Computed values

## reaction of [SbF(OH)5]⁻ with HF in water to give [SbF2(OH)4]⁻ and H2O
PBE0-D3(BJ)/SMD//B3LYP-D4 with no outer waters results
remark: not checked against measurements, and ωB97M-V/SMD's mean absolute error on binding constants is 8.1 log units
log K value for the reaction at 25 °C: 7.4

## VO2(OH)2- + Cl- + H+ = VO2Cl(OH)- + H2O (aqueous)
PBE0-D3(BJ)/SMD//B3LYP-D4 with 12 explicit outer waters results
remark: not checked against measurements, and ωB97M-V/SMD's mean absolute error on binding constants is 1.8 log units
log K value for the reaction at 25 °C: -0.6